First-principles data

Formula	Symmetry	System	Method	Remark	Result
TiSc$_{2}$N$_{3}$	I4/mmm	-	SCAN+rVV10	-	N(E) within ~0.4 eV of E$_{F}$ 0.229 states/eV per atom
MoPt3	P4/mmm	Mn substituting for Mo, 1 in 9	HSE06	-	N(E) within ~0.4 eV of E$_{F}$ 0.554 states/eV per atom; spin polarization around the Fermi energy 1.67 %; total spin moment m$_{s}$ of the cell 4.232 μ_B; maximum local spin moment 4.293 μ_B
Bi$_{2}$InSr	P4/mmm	neutral In-site vacancy, 32-atom simulation cell	MS-PBEl	-	N(E) within ~0.4 eV of E$_{F}$ 0.484 states/eV per atom
IrTiSi	P31m	-	rev-vdW-DF2	doubtful: the average over energy may be far from the value at the Fermi level itself, and can even change the other way	N(E) within ~0.4 eV of E$_{F}$ 0.656 states/eV per atom
CrAl7	Fm-3m	neutral Cr vacancy, 32-atom cell	PBEsol	-	N(E) within ~0.4 eV of E$_{F}$ 0.474 states/eV per atom; spin polarization around the Fermi energy -2.04 %; total spin moment m$_{s}$ of the cell 7.649 μ_B; maximum local spin moment 2.522 μ_B
Sn$_{2}$Rh$_{3}$Ca	P6mm	neutral antisite Sn on the Rh sublattice, 36-atom simulation cell	v2-sregTM	-	N(E) within ~0.4 eV of E$_{F}$ 0.409 states/eV per atom
ordered La$_{4}$Si$_{0.5}$Ge$_{2.5}$	I$\bar{4}$	As on the Ge site (site 2 of 2), 1-in-10 replacement	PBEsol	-	N(E) within ~0.4 eV of E$_{F}$ 0.647 states/eV per atom
Al$_{2}$CuAg$_{2}$	Imm2	-	PBEsol	-	N(E) within ~0.4 eV of E$_{F}$ 0.305 states/eV per atom
Ga$_{2}$AgSe$_{4}$	P$\bar{4}$2m	In on the Ag site, 1-in-4 replacement	HSE06	-	N(E) within ~0.4 eV of E$_{F}$ 0.336 states/eV per atom
Al$_{7}$Ag$_{5}$	Pm	-	r²SCAN	-	N(E) within ~0.4 eV of E$_{F}$ 0.306 states/eV per atom
ZrTi$_{2}$CrN$_{4}$	P4/mmm	neutral N-site vacancy (next to 4 Ti and 2 Zr), 32-atom simulation cell	PBEsol	-	N(E) within ~0.4 eV of E$_{F}$ 0.420 states/eV per atom; spin polarization around the Fermi energy 5.54 %; maximum local spin moment 2.327 μ_B
Mo$_{2}$NbVO$_{10}$	P4mm	neutral Nb self-interstitial, 28-atom simulation cell	HSE06	-	N(E) within ~0.4 eV of E$_{F}$ 0.013 states/eV per atom; total spin moment m$_{s}$ of the cell 3 μ_B; maximum local spin moment 1.432 μ_B
Y10In3Te3	P-62m	Br substituting for Te, 1 in 6	r²SCAN	-	N(E) within ~0.4 eV of E$_{F}$ 0.709 states/eV per atom
Cu$_{6}$BaAs$_{2}$	P4/mmm	P on the As site, 1-in-8 replacement	r²SCAN	-	N(E) within ~0.4 eV of E$_{F}$ 0.275 states/eV per atom
Ni5Cu7	P3m1	Mn substituting for Cu (site 6 of 7), 4.76% Mn	r²SCAN	-	N(E) within ~0.4 eV of E$_{F}$ 0.720 states/eV per atom; total spin moment m$_{s}$ of the cell 13.29 μ_B; maximum local spin moment 3.865 μ_B
Zr6C4NO	C2/m	-	PBEsol	-	N(E) within ~0.4 eV of E$_{F}$ 0.256 states/eV per atom; Hill-averaged shear modulus G$_{H}$ 170.7 GPa; polycrystalline Young's modulus (Hill) 412.9 GPa; largest normal-mode wavenumber at the simulation cell's Brillouin-zone center 639.5 1/cm; energy of mixing ΔE$_{mix}$ (reference states: Zr$_{6}$C$_{5}$O and Zr$_{6}$N$_{5}$O, both in space group C2/m) -17.89 meV per atom; Poisson's ratio (Hill) 0.209
Pd$_{4}$Pt$_{2}$Y$_{2}$B	I4/mmm	neutral B-site vacancy, 36-atom simulation cell	PBEsol	-	N(E) within ~0.4 eV of E$_{F}$ 0.237 states/eV per atom
In$_{3}$La$_{9}$N$_{2}$	P$\bar{3}$m1	neutral C interstitial, 28-atom simulation cell	HSE06	-	N(E) within ~0.4 eV of E$_{F}$ 0.485 states/eV per atom
CuCo$_{8}$Sc$_{3}$	Cm	-	HSE06	-	N(E) within ~0.4 eV of E$_{F}$ 0.330 states/eV per atom; spin polarization around the Fermi energy 3.91 %; maximum local spin moment 2.096 μ_B
YMnRuC2	I-4m2	-	PBEsol	-	N(E) within ~0.4 eV of E$_{F}$ 0.632 states/eV per atom; spin polarization around the Fermi energy -13.35 %; maximum local spin moment 0.550 μ_B
Bi$_{2}$Ga$_{3}$SbSe$_{6}$Te$_{3}$	P31m	-	r2SCAN-L	-	N(E) within ~0.4 eV of E$_{F}$ 0.095 states/eV per atom
Zr2Co6B	Fm-3m	Ni substituting for Co, 1 in 24	HSE06	doubtful: the cells may differ in a second way, such as a distortion that only some of them made, so their differences needn't come from the stated change	N(E) within ~0.4 eV of E$_{F}$ 0.254 states/eV per atom; spin polarization around the Fermi energy -6.70 %; total spin moment m$_{s}$ of the cell 22.04 μ_B; maximum local spin moment 1.663 μ_B
CuAg$_{2}$	P4/mmm	-	vdW-DF-C09	-	N(E) within ~0.4 eV of E$_{F}$ 0.269 states/eV per atom
SrLa4	I4/mmm	Eu substituting for Sr, 1 in 5	HSE06	doubtful: the cells may be in different spin or electronic states, so their differences needn't come from the stated change	N(E) within ~0.4 eV of E$_{F}$ 1.045 states/eV per atom
Pt$_{3}$NbCa$_{2}$Ge$_{4}$	P$\bar{4}$m2	-	r²SCAN	-	N(E) within ~0.4 eV of E$_{F}$ 0.418 states/eV per atom
GaPdLa	P$\bar{6}$m2	Pt on the Pd site, 16.7% Pt substitution	LDA	-	N(E) within ~0.4 eV of E$_{F}$ 0.758 states/eV per atom
Al$_{5}$InN$_{5}$P	Cm	neutral antisite P on the N sublattice (site 4 of 5), 36-atom simulation cell	PBEsol	-	N(E) within ~0.4 eV of E$_{F}$ 0.032 states/eV per atom
YLaP$_{2}$	P4/mmm	-	HSE06	-	N(E) within ~0.4 eV of E$_{F}$ 0.054 states/eV per atom
ordered MoSnSe$_{3.5}$S$_{0.5}$	Pm	-	rev-vdW-DF2	-	N(E) within ~0.4 eV of E$_{F}$ 0.457 states/eV per atom; energy of mixing ΔE$_{mix}$ (reference states: MoSnS$_{4}$ and MoSnSe$_{4}$, both in space group Pmmn) -0.967 meV per atom
Zn$_{2}$RhY$_{3}$	P4/mmm	Pt on the Rh site, 1-in-4 replacement	r²SCAN	-	N(E) within ~0.4 eV of E$_{F}$ 0.620 states/eV per atom
CuSc$_{2}$Si$_{3}$	Fmmm	-	HSE06	-	N(E) within ~0.4 eV of E$_{F}$ 0.258 states/eV per atom
Mo$_{3}$TiS$_{5}$Se$_{3}$	Cm	-	HSE06	-	N(E) within ~0.4 eV of E$_{F}$ 0.179 states/eV per atom